Calculated properties

bare Rh(111), N atom (bonded to 2 C and Hf, and to Rh of the surface; one of 3 alike) of intact adsorbed Hf(NMe2)4, coverage 1.01 per nm² | r2SCAN ΔSCF on r2SCAN+rVV10 geometries (remark: its lab check passed, but had no case like this) | Fermi-referenced N 1s XPS binding energy calibrated to a single measured peak 398.55 eV
Ir(111), with a quarter layer of O in fcc hollows (2×2), N atom (bonded to 2 N, and to Ir of the surface) of intact adsorbed benzotriazole, coverage 0.98 per nm² | PBEsol ΔSCF on r2SCAN+rVV10 geometries (remark: its lab check passed, but had no case like this) | Fermi-referenced N 1s XPS binding energy calibrated to a single measured peak 400.85 eV